hexagonal ZnRuLa in P-6m2; optB88-vdW; calculated band-gap energy 0.00 eV
orthorhombic YSeI in Pmmn, (001) biaxial strain, ε = -2%; r2SCAN+D3(BJ) (remark: without LO-TO splitting); ω_max(Γ) 226 cm⁻¹
rhombohedral InNi2La in R-3m; r2SCAN; resistivity ρ at 300 K 28.6 μΩ·cm
tetragonal GaTaZr in P4/nmm; r2SCAN; average DOS within approximately ±0.2 eV of the Fermi level 0.748 states/eV per atom; free-carrier plasma energy averaged over all directions 4.625 eV; intraband plasma frequency ωp (E ∥ ab) 5.221 eV; c-axis Drude plasma frequency 3.105 eV; (ρλ)_avg over directions 10.88 10⁻¹⁶ Ω m²; ab-plane ρ × λ 8.785 10⁻¹⁶ Ω m²
monoclinic Bi2Ag2S3Se in C2; evGW0@r2SCAN; calculated band-gap energy 1.13 eV
hexagonal InPt5 in P-62m; r2SCAN; lowest zone-centre optic mode frequency (negative when imaginary) 53.58 cm⁻¹
tetragonal Ga6PtNiCo4 in I4/mmm; AM05 (remark: doubtful: it includes the strain energy of another functional's geometry); enthalpy of mixing ΔH_mix from the P4/mmm end members Co2NiGa3 and Co2PtGa3 0.895 meV per atom
NaBO2 in Cmc21, +1.5% uniaxial strain along [010]; HSE06; unit-cell edge length a 4.017 Å; lattice constant b 11.73 Å; unit cell dimension c 4.456 Å; ρ 2.082 g cm⁻³; mean NN distance 1.581 Å; minimum first-shell distance around Na 2.281 Å [experiment: unstrained NaBO2 (R-3c): density = 2464 kg/m³ (298 K)]